Calculated properties

## InWO4 (space group C2/m), (20-1) surface
r²SCAN+U results
surface energy: 0.8 J m⁻²

## HfPt2Be8 (space group No. 160), temperature: 300
Boltzmann equation in PET-MAD, on a structure that the potential relaxed and DFT didn't results
relative coherence contribution to the lattice thermal conductivity at 300 K (BTE, machine-learned potential): 4.26 %
proportion of heat-carrying phonon scattering due to 4-phonon interactions at 300 K (Peierls-Boltzmann equation, machine-learning force field): 6.1 %
phonon mean free path at 50% cumulative lattice thermal conductivity at 300 K (BTE, machine-learning potential): 51.6 nm
lattice thermal conductivity along the a axis at 300 K from the Boltzmann transport equation with a machine learning interatomic potential: 5.47 W/(m K)
κph,b (300 K, MLIP + BTE): 5.47 W/(m K)
lattice thermal conductivity κL in the c direction at 300 K from the phonon BTE with a machine learning interatomic potential: 4.95 W/(m K)